Computed values

Q: What does PBE+D3(BJ) give for a 2D slab of Br2 N2 Nb1 Sc1 (#25) (2 monolayers)?
A: The mean distance to the nearest neighbour is 2.259 Å, the height between the outermost atoms is 14.34 Å and the mean spacing of the layers is 8.568 Å.

Task: estimate the optB88-vdW result for the (0 0 1) surface of Ni1 S1 Se1 (#14) (d$_{slab}$ = 11.4 Å) (remark: doubtful: it includes the strain energy of another functional's geometry).
Answer: surface energy 0.3 J/m²

Task: estimate the GGA-PBEsol result for Al2 As4 In3 N1 (#8).
Answer: calculated gap between filled and empty levels 0.000 eV

Task: estimate the MACE-MPA-0 (machine-learned potential) result for substitutional nickel (Ni$_{\mathrm{Ru}}$) in face-centered cubic Ru (substituted fraction x = 1/27).
Answer: substitution energy 0.2 eV

Task: estimate the DFT-LDA result for a 2D slab of Se1 Te1 Zr1 (#156) (3 monolayers).
Answer: density of states within about 0.2 eV of the Fermi level 0.259 states/eV per atom

Task: estimate the GGA-PBE result for the (100) surface of MgAl2 (Cmcm) (4.2 Å film) (remark: doubtful).
Answer: density of states within about 0.2 eV of the Fermi level 0.413 states/eV per atom

Q: What does DFT-LDA give for the (11$\bar{2}$0) surface of As1 Ga1 I1 Li1 (#160) (d$_{slab}$ = 12.4 Å) (remark: doubtful: it includes the strain energy of another functional's geometry)?
A: The surface energy is 0.5 J/m².

Q: What does r²SCAN give for Bi substituting for Sn in rock-salt SnTe (Fm-3m) (1 in 16)?
A: The lattice constant a is 6.376 Å, the mean distance from the doped site to its 6 nearest neighbours is 3.207 Å and the change in volume per atom is 0.273 %.

Task: estimate the GGA-PBEsol result for a hydrogen substitutional on oxygen (H$_{\mathrm{O}}$) in magnesite (MgCO$_{3}$) (substituted fraction x = 1/18).
Answer: substitution energy 5.8 eV

Task: estimate the r²SCAN result for the (11$\bar{2}$0) surface of Al2 C1 S1 (#160) (d$_{slab}$ = 8.7 Å).
Answer: surface energy 1.3 J/m²

Task: estimate the DFT-LDA result for Ge2 Si2 Ti1 V1 (#22).
Answer: density of states within about 0.4 eV of the Fermi level 0.398 states/eV per atom

Q: What does r²SCAN give for the (0 0 1) surface of YTaO$_{4}$ (yttrium tantalum oxide) (#4) (d$_{slab}$ = 5.4 Å)?
A: The electron affinity is 0.8 eV.